DFT results

| crystal | space group | case | method | remark | result |
|---|---|---|---|---|---|
| bare Cu(111) slab | - | F atom (bonded to 3 Cu of the surface) of adsorbed atomic F, adsorbed at an areal density of 1.14/nm² | r2SCAN ΔSCF on r2SCAN+rVV10 geometries | its lab check passed, but had no case like this | E_B(F 1s) (E_F = 0, calibrated to one experimental line) 683.06 eV |
| α-cristobalite SiO2(101) surface with 4.9 single silanols/nm² | - | etch step (*O)2SiF2 + CH2F2(g) → (*O)SiF3 + *OCH2F (CH2F2 breaking the Si-O back bond; once the site has reacted with 1 HF), A_cell = 1.63 nm² | r2SCAN+rVV10 | - | Si-F distance at the transition state (a bond that the reaction forms) 1.66 Å; O-C distance at the transition state (a bond that the reaction forms) 2.45 Å; fluorine–carbon separation in the transition state for the bond that breaks 2.22 Å; silicon–oxygen separation in the transition state for the bond that breaks 1.76 Å; TS imag. freq. (lower limit) 318 cm^-1 |
| gaseous NBr⁻ | - | quartet, in loosely held pieces, anion of: nitrogen monobromide | r2SCAN-D4//ωB97X-D3(BJ) | - | relative electronic energy of the doublet state (quartet = 0) 0.38 eV |
| clean Si(001)-(2×1) apart from the reaction site | - | reaction SiH2CH3* → SiH2* + CH3* (decomposition of an adsorbed fragment; the group's CH3 moves to a surface Si atom that is bonded to its site, and its Si atom bonds to a surface Si atom that is bonded to its site) at neighbouring atoms of two dimers in one row (Si-SiH2CH3 and Si-H), in-plane supercell area 2.36 nm² | transition-state theory on RPBE//r2SCAN+rVV10 | r2SCAN+rVV10 missed its lab check on barriers; a bare dimer is flat rather than buckled in some state | decadic logarithm of the kinetic constant for passing over the barrier, k in s⁻¹, at 400 °C 3.0; decadic logarithm of the kinetic constant for passing over the barrier, k in s⁻¹, at 600 °C 5.0; decadic logarithm of the kinetic constant for passing over the barrier, k in s⁻¹, at 800 °C 6.2; decadic logarithm of the kinetic constant for passing over the barrier, k in s⁻¹, at 1000 °C 7.1 |
| zinc oxide | P63mc | γ-line for a rigid shift of 1/3[-12-10] on the (10-10) plane, interplanar spacing at the slip plane 1.89 Å, 3% tensile strain normal to the slip plane, work against the constant normal stress included | LDA on r2SCAN geometries | not checked against measurements | γ_usf with in-plane atomic positions held fixed and relaxation along the plane normal 1155 mJ/m² |
| bare Al(111) slab | - | Cl atom (bonded to B) of intact adsorbed BCl3, adsorbed at an areal density of 0.91/nm² | RPBE ΔSCF on r2SCAN+rVV10 geometries | its lab check passed, but had no case like this | E_B(Cl 2p3/2) (E_F = 0, calibrated to one experimental line) 199.23 eV |
| gas-phase dissociation IrMe3 → IrMe2 + CH3 | - | - | ωB97M-V//ωB97X-D3(BJ) | not checked against measurements | energy required to break the bond at T = 0 K 2.60 eV |
| interstitial H in amorphous InGaZnO4 | - | 168-atom sample no. 7 | HSE06 (relaxed in HSE06) + transition-state theory with r2SCAN prefactors | a learned potential made the glass; the activation energy is too high, to judge by measurements | log D (base 10, D in cm²/s) for the +1 charge state at 100 °C -17.3; log D (base 10, D in cm²/s) for the +1 charge state at 200 °C -13.8; log D (base 10, D in cm²/s) for the +1 charge state at 300 °C -11.6; log D (base 10, D in cm²/s) for the +1 charge state at 400 °C -10.1 |
| Ni1 P2 W1 | P63/mmc | - | r2SCAN + Boltzmann transport with electron-phonon scattering | this method missed its lab check on Hall coefficients for a constant mean free path | 295 K ordinary Hall coeff. (low field, B along a, − for electrons, + for holes) 3.68 ×10⁻¹⁰ m³/C; low-field ordinary Hall coeff. (295 K, B ∥ c, n-type negative) -9.98 ×10⁻¹⁰ m³/C; directional mean of the ordinary Hall coefficient for ω_cτ ≪ 1 at 295 K (R_H < 0 for electrons) -0.873 ×10⁻¹⁰ m³/C |
| the gas-phase reaction MgCp(hmds) → MgCp + hmds | - | hmds: bis(trimethylsilyl)amido | CCSD(T)//PBE0-D3(BJ) | not checked against measurements | reaction enthalpy for bond cleavage at 298 K 408.3 kJ mol⁻¹ |
| the reaction cyclo[CH2CH2CH2CH2CH]* → cyclo[CH2CH2CH2CHCH]* + H* on Co(0001) | - | - | rev-vdW-DF2 | not checked against measurements | reaction energy E_rxn, non-interacting separate adsorbates -0.40 eV |
| Al4 Ca1 | I4/mmm | Ca self-interstitial (Ca_i), (Ca-Ca)_Ca dumbbell interstitial, ~⟨001⟩ orientation | r2SCAN + dilute-defect thermodynamics with r2SCAN vibrations | not checked against measurements | log10 of the equilibrium defect site fraction (per lattice site) at 400 °C, on-stoichiometry -27.5; log10 of the equilibrium defect site fraction (per lattice site) at 400 °C, 0.2 at.% Al excess -30.9; log10 of the equilibrium defect site fraction (per lattice site) at 400 °C, 0.2 at.% Ca excess -14.5 |
| sinoite (disilicon dinitride oxide) | - | H-B pair (H_i–B_Si), minimum-energy configuration at every charge state | DD-r2SCAN | not checked against measurements | defect relaxation volume for q = 0 -2.9 Å3; slope of the defect formation energy versus biaxial strain in the (001) plane (tensile positive) for charge state 0 -38 meV/%; dE_f/dε (uniaxial stress ∥ [100], tensile ε > 0, q = 0) -76 meV/% |
| polar Pca2₁ phase of ZrO2 with 12.5 cat.% Ga and compensating vacancies on 3.12% of O sites | - | fully relaxed, one Zr28Ga4O62 SQS, lowest unconstrained polarization switching pathway found for 32 f.u. | HSE06 on r2SCAN+rVV10 geometries | the polar phase is strongly distorted; the saddle is unconfirmed | computed energy gap (at the transition state) 5.20 eV |
| clean Ge(100)-p(2×2) surface with asymmetric dimers | - | surface Ge atom (bonded to 3 Ge, and to F of the adsorbate; 0.4 Å below the adsorbate-free surface's top heavy atom) beside reacted XeF2 (split into Xe (with no bond to the surface) and 2 × F (on Ge)), adsorbed at an areal density of 0.78/nm² | r2SCAN ΔSCF on r2SCAN+rVV10 geometries | its lab check passed, but had no case like this; a 3p hole stands in for the 3d one; other products may be lower | E_B(Ge 3d5/2) (adsorbate-free surface E_vac = 0, calibrated to one experimental line) 34.08 eV; E_B(Ge 3d5/2) − E_B(substrate Ge 3d5/2) 0.28 eV; Ge 3d5/2 initial-state shift vs. the substrate line 0.00 eV; core-hole screening contribution to the Ge 3d5/2 BE shift relative to the substrate signal 0.28 eV |
| CH2CCH2/ε-TaN(10-11) (N-terminated surface) | - | - | rev-vdW-DF2 | - | change in zero-point vibrational energy (ZPVE) upon adsorption 0.04 eV; total net Bader charge summed over the adsorbate atoms -1.35 e; ΔΦ upon adsorption (1 adsorbate per 1.12 nm²) -0.01 eV; wavenumber of the stiffest harmonic adsorbate mode 3028 cm^-1 |